DFT results

The (101) surface of TiCoSi [Pnma] was studied in DFT-r2SCAN (remark: on (101), with the saddle 0.90 eV below the gas), where its barrier to splitting gaseous H2O in r2SCAN equals 0.00 eV.